Computed values

| Formula | System | Functional | Mean d_O-Cu at the adsorbate-surface interface [angstrom] | Mean Bader charge summed over the atoms of a molecule's largest adsorbed fragment [e] | Supercell dipole moment change from the uninhibited surface, positive when the positive end points to the vacuum [e Å] |
|---|---|---|---|---|---|
| bare copper(111) | full inhibitor layer of isopropanol (bound by iPrOH → C3H7O* + ½ H2), lateral cell area 1.48 nm², 3.4 molecules per square nanometre | r²SCAN+rVV10 | 2.02 | -0.61 | 1.32 |